First-principles data

ordered Zr0.25Ti0.75Si in Pm, No. 6 | DFT (PBE) | volume per atom 15.7 Å³ per atom